{"formula": "WMoSeTe3", "sg": "No. 156", "case": "(0001) plane strained biaxially by -3%", "xc": "rev-vdW-DF2", "remark": "doubtful", "total energy per atom referenced to zero strain [meV/atom]": 24.42}
{"formula": "1T-SnS2", "case": "uniaxial [11-20] strain of -2%", "xc": "PBE+rVV10L", "total energy per atom referenced to zero strain [meV/atom]": 3.437, "uniaxial stress σ (positive in tension) [GPa]": -2.366}